Computed values

Within HSE06, interstitial Cu in Ta3N5 [Cmcm] (remark: a lower state may be missing; less sure for a partly filled d or f shell; a charge may not be stable; this method missed its lab check) is found to have a transition level above valence band (+3/+2) of 0.11 eV and a transition level below conduction band (+3/+2) of 2.17 eV.

Within r2SCAN, substitutional tantalum on the titanium site in titanium nitride (TiN) [Fm-3m] is found to have a Bader charge of Ta of 2.18 e, a magnetic moment of Ta of 0.0 μB, a relaxation volume of 2.7 Å³ and a shortest Ta-N distance of 2.14 Å.